Computed values

Pt2Si3 (P63/mmc, no. 194), Rh_{Pt} defect, doped with 25% rhodium by HISS → density of states within about 0.4 eV of the Fermi energy 0.206 states/eV per atom